Calculations on B in place of one Ru atom 3.0 Å below the Ru(10-10) surface with r2SCAN+rVV10 on rescaled rev-vdW-DF2 geometries (remark: the same calculation in rev-vdW-DF2 missed its lab check on pure metals) yield a formation energy of substitutional B at the Ru site relative to BH<sub>3</sub>(g) − 3/2 H<sub>2</sub>(g) and Ru(s) of 1.09 eV and a segregation energy E<sub>seg</sub> with respect to the same type of site at a depth of 4.6 Å (negative if this site is favoured) of 0.04 eV.

Calculations on a layer of Ir adatoms on Si-terminated IrSi (011) (axes b < a < c) (1.57 nm² of surface per periodic cell) with rev-vdW-DF2 yield an electron work function at a surface coverage of 0.6 nm⁻² of 4.91 eV, an average QTAIM (Bader) charge per adsorbate at 0.6 nm⁻² of -0.90 e, an electron work function at a surface coverage of 17.8 nm⁻² of 5.57 eV, an average QTAIM (Bader) charge per adsorbate at 17.8 nm⁻² of -0.23 e, an electron work function at a surface coverage of 19.1 nm⁻² of 5.57 eV and an average QTAIM (Bader) charge per adsorbate at 19.1 nm⁻² of -0.24 e.

With DFT-r2SCAN, we obtain for a B<sub>i</sub> center in anatase TiO<sub>2</sub> (most stable configuration on the diffusion path) (remark: not checked against measurements) a charge-state +3 relaxation volume, Fermi level pinned to the valence band edge of 9.1 Å3 and a V<sub>rel</sub> (q = +3, E<sub>F</sub> = CBM) of 7.5 Å3.

With scalar-relativistic Hartree-Fock, we obtain for a neutral Mo atom interacting with a neutral Sn atom in vacuum (lowest-energy state found, with respect to the isolated atoms) (remark: not checked against measurements) an interaction energy ΔE<sub>int</sub> at 0.8 Å of 603.8 eV, an interaction energy ΔE<sub>int</sub> at 0.9 Å of 374.2 eV, an interaction energy ΔE<sub>int</sub> at 1 Å of 243.0 eV, an interaction energy ΔE<sub>int</sub> at 1.1 Å of 163.1 eV, an interaction energy ΔE<sub>int</sub> at 1.2 Å of 111.4 eV and an interaction energy ΔE<sub>int</sub> at 1.3 Å of 76.83 eV.

With transition-state theory on r2SCAN+rVV10 (no better than guessing on published processes), we obtain for the initial uptake of tetrakis(dimethylamido)zirconium after the inhibitor (dimethylamino)trimethylsilane (100 Pa; a full layer wherever it stays) on W(110) (clean) vs. a-SiO<sub>2</sub> (4.1 OH nm⁻²) (gas-phase precursor at a pressure of 10 Pa) (remark: this method missed its lab check on sticking probabilities; first steps on ideal surfaces, not a film's selectivity; one patch of a glass that a learned potential made; the slab has a lower form; this approach missed its lab check on selectivity; uptake on SiO2 may be too high; uptake on W(110) may be too high) a log10(R_W(110)/R_SiO<sub>2</sub>) for uptake at 150 °C of 8.2 and a log10(R_W(110)/R_SiO<sub>2</sub>) for uptake at 250 °C of 6.4.

With r2SCAN ΔSCF on r2SCAN+rVV10 geometries, we obtain for a Cl atom (bonded to Ta) of intact adsorbed TaCl5 on bare C54-TiSi2(001) (coverage 0.64 per nm²) (remark: not checked against measurements; the thin slab distorts; the surface is metastable, as it has a lower form; at best metastable, as a reacted form is lower; a charge-transfer final state, so the main line may lie higher) a Cl 2p3/2 core-electron binding energy (CEBE) shift vs. isolated TaCl<sub>5</sub> (Cl attached to Ta, 2.27 Å from the adjacent heavy atom), with the work function of the surface without adsorbate added of -5.12 eV and a final-state (screening) part of the Cl 2p3/2 shift (relative to Cl bonded to Ta in gaseous TaCl5, 2.27 Å from its heavy neighbour, after adding the adsorbate-free surface's work function) of -1.79 eV.

Calculations on the elementary step CCN(ads) → CN(ads) + C(ads) on tetragonal WSi<sub>2</sub>(112) with Si termination with optB88-vdW//rev-vdW-DF2 (remark: the same calculation in rev-vdW-DF2 missed its lab check) yield an activation barrier relative to the adsorbed reactant of 1.60 eV.

With DFT-r2SCAN, we obtain for an In atom (bonded to 5 O; 3.09 Å from the defect) at interstitial H (charge -1; as a hydroxyl; nearest metals In at 2.5 Å, In at 2.7 Å, Zn at 2.8 Å, In at 2.8 Å and In at 3.1 Å) in low-density a-InGaZnO<sub>4</sub> (ρ = 5.24 g/cm³) (remark: such values missed their lab check, which had only other elements; a learned potential made the glass; metals trap two of the electrons, and in HSE06 such forms are almost never as stable as charge +1; includes a lasting rearrangement of the glass) a nuclear quadrupole interaction constant C_Q(¹¹⁵In) of 213 MHz and an EFG tensor asymmetry of 0.35.

With r2SCAN-D4//ωB97X-D3(BJ), we obtain for the gas-phase dissociative ionization e⁻ + Si(CH2SiMe3)(OMe)3 → Si(CH2SiMe3)(OMe)2 + OCH3⁺ (rearranged) + 2 e⁻ (remark: not checked against measurements) a thermodynamic threshold energy at 0 K of 12.31 eV.

With optB88-vdW on rev-vdW-DF2 geometries, we obtain for an ordered monolayer of the thiol C8H18S (R-SH → RS* + H*, R = octyl, H* on a surface anion) on bare monoclinic ZrO2(-111) (2.25 molecules per nm², 1 per cell) (remark: this kind of calculation missed its lab check; such changes were mostly too negative) a work function change upon coating (vacuum level shift, no band bending) of -0.75 eV.

With ωB97M-V/SMD//B3LYP-D4, we obtain for the rupture of the Si–Si bond in SiH<sub>2</sub>(SiH<sub>3</sub>)-SiH<sub>3</sub> (a cluster representing silicon) by hydrolysis in aqueous medium with HF as promoter (explicit solvation by 3 extra waters, 1 molar etchant, direct channel, not via an adduct) (remark: this method missed its lab check) a Gibbs free energy of the reactant complex relative to the separated reactants at 25 °C of 29.8 kJ/mol, a ΔG(separated reactants → TS, 25 °C) for concerted Si–O formation, Si–Si cleavage and 4 H transfers of 139.7 kJ/mol and a relative Gibbs energy of the post-reaction complex (25 °C, separated reactants as zero) of -37.6 kJ/mol.

With B2GP-PLYP-D3(BJ)//ωB97X-D3(BJ), we obtain for the gas-phase dissociative ionization e⁻ + BH2(OMe) → BH2 + OCH3⁺ (rearranged) + 2 e⁻ (remark: not checked against measurements) a thermodynamic threshold energy at 0 K of 13.13 eV.

With PW6B95-D3(BJ)//ωB97X-D3(BJ), we obtain for the gas-phase ligand exchange Al(CH3)2Cl + SiH2Cl2 → Al(CH3)Cl2 + SiH2ClCH3 (remark: not checked against measurements) a 298 K reaction enthalpy of -68.9 kJ/mol.

Calculations on an isolated slab with 2 metal-atom layers built from bulk non-polar Pbcn HfO<sub>2</sub> in the (110) orientation (indices based on a 4.9 × 5.7 × 5.2 Å unit cell, bare surfaces) with r2SCAN+rVV10 (remark: not checked against measurements; the k-mesh can miss a band edge) yield an ionization energy averaged over both surfaces of 7.06 eV, an electron affinity averaged over both surfaces of 1.93 eV and a theoretical band gap (counting any surface states) of 5.13 eV.

Calculations on Ti-doped polar orthorhombic HfO<sub>2</sub> (Pca2₁) with Ti on 12.5% of cation sites (fully relaxed, one Hf<sub>28</sub>Ti<sub>4</sub>O<sub>64</sub> SQS, lowest unconstrained polarization switching pathway found for 32 f.u.) with r2SCAN+rVV10 (remark: the saddle is unconfirmed) yield a saddle-point volume per cation site of 34.46 Å3 and a theoretical band gap (at the transition state) of 3.83 eV.

Calculations on the intermediate in the aqueous cleavage of the Si-C bond of Si(OH)F2-CH3 (a cluster model of a low-k organosilicate) by F⁻ (3 further explicit waters, etchant at 1 mol/L, associative path; at this point: adduct) with B3LYP-D4/C-PCM yield a Si-C bond distance (bond to the leaving group) of 1.865 angstrom.